Simulation summary

triclinic C24H12Cl4N4O2S8 (space group P-1) | optB88-vdW | computed band gap 0.00 eV
In3Ga4AlP8 (space group Pm), +2.25% shear strain between [100] and [010] | HSE06@PBE | computed smallest direct gap 1.765 eV
tetragonal AlGa4AgSe8 (space group P-42m) | r2SCAN meta-GGA | density 4.957 g/cm³ | mean distance to the nearest neighbour 2.413 Å | lattice constant a 5.480 Å | lattice constant c 11.66 Å | mean distance from the Ga site to its 4 nearest neighbours 2.436 Å
tetragonal SrHfSe3 (strontium hafnium selenide) (space group I4/mcm) | r2SCAN meta-GGA | energy of formation -1.79 eV/atom
cubic InZr3N (space group Pm-3m) | PET-OMAD-S (machine-learned potential) | volume 17.8 Å³/atom
trigonal Ge3Si2C (space group P3m1), +1.5% uniaxial deformation along [0001] | r2SCAN meta-GGA | density of states within about 0.4 eV of the Fermi level 0.119 states/eV per atom | energy relative to the unstrained cell 2.970 meV/atom | uniaxial stress, positive in tension 3.502 GPa
monoclinic C12H16CdN2S8 (space group C2/m), ε_biax = -0.8% in the (010) plane | HSE06+D3(BJ) (remark: doubtful) | mean electron mass 1.53 m_e
hexagonal AgMn4C2As (space group P-6m2) | r2SCAN meta-GGA | bulk modulus 123 GPa
SrMnSb2 (space group P4/nmm), -0.75% biaxial strain in the (001) plane | SCAN+rVV10 | volume 27.3 Å³/atom
monoclinic Ga4SnO7 (space group Pc) | r2SCAN meta-GGA (remark: doubtful) | hole mass (harmonic mean over directions) 2.194 m_e
trigonal ScMnSb2 (space group P-3m1) | SCAN | net moment 1.01 μB/atom
trigonal GaIn5P5As (space group P3m1) | HSE06 hybrid DFT | computed band gap 0.95 eV